Simulation summary

* LuTaO4 (I41/a), (112) surface, ending in O over 2 O, O and Lu2Ta2, from the bulk band edges: HSE06 valence band maximum below the vacuum level 8.0 eV
* monoclinic Ga2O3, Cu at the Ga position, 4i, frac. coords. 0.34 0 0.19, growth conditions minimizing the defect's E_form: r2SCAN with HSE06 band edges (remark: further charges may be stable) defect formation energy ΔHD,q (q = 0, EF = EV) 1.00 eV, defect formation energy ΔHD,q (q = -1, EF = EV) 3.65 eV, defect formation energy ΔHD,q (q = -2, EF = EV) 8.46 eV
* tetragonal Ag3Sn (I4/mmm), (001) surface plane, top layer AgSn, then 2 Ag and, on the other side, top layer 2 Ag, then AgSn: r2SCAN average surface energy of the two slab faces 0.85 J m⁻², mean direction-averaged surface stress (tensile positive) 0.8 N/m
* witherite (BaCO3) (Pnma), (101) surface plane, top layer 2 O, then BaC: r2SCAN displacement of surface oxygen atoms away from the middle of the slab -0.14 Å
* tetragonal Al2AsP (P-4m2), Mg at the Al position, at the allowed chemical potentials that minimize its formation energy: r2SCAN with HSE06 band edges (remark: further charges may be stable) defect formation energy ΔHD,q (q = 0, EF = EV) 1.23 eV, defect formation energy ΔHD,q (q = -1, EF = EV) 1.73 eV
* monoclinic CsHg5Cl11 (C2/m), (110) surface plane, top layer Cl, then HgCl and, on the other side, top layer Cl, then Cl and Hg: r2SCAN+rVV10 average surface energy of the two slab faces 0.19 J m⁻², mean direction-averaged surface stress (tensile positive) 0.1 N/m
* YAlGeO5 (Pbam), neutral Ge vacancy, Ge-rich: r2SCAN E_f 10.2 eV
* Heusler Cu2TiIn (Fm-3m), (111) surface, ending in In over Cu: r2SCAN work function Φ 4.3 eV
* orthorhombic Zr2WO4(PO4)2, antisite Zr on the W sublattice: r2SCAN with HSE06 band edges trap level Et − Ev (-/2-) 2.09 eV, trap depth Ec − Et (-/2-) 3.18 eV
* KSi2P3 (C2/c), Si vacancy, site 4e at 0 0.06 0.25, in the growth that favours it most: r2SCAN with HSE06 band edges (remark: further charges may be stable) defect formation energy ΔHD,q (q = +2, EF = EV) 0.98 eV, defect formation energy ΔHD,q (q = 0, EF = EV) 1.66 eV, defect formation energy ΔHD,q (q = -1, EF = EV) 3.54 eV, defect formation energy ΔHD,q (q = -2, EF = EV) 4.94 eV
* hexagonal Y3CuGeSe7 (P63), Al at the Ge position, at the allowed chemical potentials that minimize its formation energy: r2SCAN with HSE06 band edges defect formation energy at mid-gap 0.25 eV
* orthorhombic CaSc2O4 (Pnma), (100) surface plane, top layer Ca, then O: r2SCAN surface energy γ 1.3 J m⁻²
* zinc blende SiGe, C-P pair (C_Si–P_Si), alloy with ordered site occupancy: r2SCAN (remark: C_Si–P_Si(+1) can rearrange into a lower defect; C_Si(0) can rearrange into a lower defect; P_Si(+1) can rearrange into a lower defect) E_bind (C_Si[0] + P_Si[+] -> (C_Si–P_Si)[+], energy cost of separating the pair) 0.01 eV
* tetragonal Zr2CoH5 (P4/ncc), (001) surface plane, top layer 4 H, then Co: r2SCAN work function Φ 4.5 eV
* tetragonal ThOSe (P4/nmm), O vacancy: r2SCAN with HSE06 band edges (remark: further charges may be stable) number of singly occupied orbitals in the +2 charge state 0.00, number of singly occupied orbitals in the +1 charge state 1, number of singly occupied orbitals in the 0 charge state 0.00
* AgGaS0.75Se1.25 (I-42d), statistically disordered mixed crystal: r2SCAN formation energy per atom -0.6 eV per atom